r2SCAN with HSE06 band edges gives Li on Zn's site in MgZnSeS (P3m1) a (0/-1) charge transition level above the VBM of 0.57 eV and a (0/-1) charge transition level below the CBM of 2.29 eV.